Simulation summary

[r2SCAN] intermetallic Ba₆NiPd₂Au [R3, rhombohedral]: field gradient Vzz (Au) = -5.52 ×10²¹ V/m², field gradient's asymmetry (Au) = 0.00
[r2SCAN] intermetallic Au₆Zn₈Sn [R3̄, rhombohedral]: field gradient Vzz (Au) = -10.2 ×10²¹ V/m², field gradient's asymmetry (Au) = 0.59, quadrupole coupling size (Au) = 135 MHz, highest NQR line (Au) = 71.2 MHz
[r2SCAN] Au2Al2Sn [P63/mmc]: field gradient Vzz (Au) = -1.30 ×10²¹ V/m², field gradient's asymmetry (Au) = 0.00, quadrupole coupling size (Au) = 17.2 MHz, highest NQR line (Au) = 8.59 MHz
[r2SCAN] Hg3Tl [Pm-3m]: field gradient Vzz (Hg) = -0.04 ×10²¹ V/m²
[r2SCAN] B₂Ca₃Pt₆Si [R3̄m, rhombohedral]: field gradient Vzz (Pt) = -10.2 ×10²¹ V/m², field gradient's asymmetry (Pt) = 0.71, field gradient Vzz (Si) = 0.04 ×10²¹ V/m², field gradient Vzz (B) = -0.07 ×10²¹ V/m², quadrupole coupling size (B) = 0.065 MHz
[r2SCAN] W₂RhIr₂B₅ (tungsten rhodium iridium boride) [Imm2, orthorhombic]: field gradient Vzz (Ir) = 12.8 ×10²¹ V/m², field gradient's asymmetry (Ir) = 0.46
[r2SCAN] La8IrIn3 [P63mc]: field gradient Vzz (Ir) = 0.49 ×10²¹ V/m², field gradient's asymmetry (Ir) = 0.00, quadrupole coupling size (Ir) = 9.69 MHz, highest NQR line (Ir) = 4.84 MHz
[r²SCAN+rVV10] La₃OsCl₃ (lanthanum osmium chloride) [P2₁/m, monoclinic]: field gradient Vzz (Os) = 26.3 ×10²¹ V/m², field gradient's asymmetry (Os) = 0.64, quadrupole coupling size (Os) = 546 MHz, highest NQR line (Os) = 291 MHz
[r2SCAN] intermetallic Pt₄ZnAl₃ [I4/mmm, tetragonal]: field gradient Vzz (Pt) = 9.34 ×10²¹ V/m², field gradient's asymmetry (Pt) = 0.08
[r2SCAN] Mg₃Ir₂Si (magnesium iridium silicide) [Fd3̄m, cubic]: field gradient Vzz (Ir) = -17.3 ×10²¹ V/m², field gradient's asymmetry (Ir) = 0.00
[r2SCAN] YSc2AuN [P4/mmm]: field gradient Vzz (Au) = -11.7 ×10²¹ V/m², field gradient's asymmetry (Au) = 0.00, quadrupole coupling size (Au) = 155 MHz, highest NQR line (Au) = 77.4 MHz
[r2SCAN] intermetallic WPdPt [Imm2, orthorhombic]: field gradient Vzz (Pt) = -3.54 ×10²¹ V/m², field gradient's asymmetry (Pt) = 0.64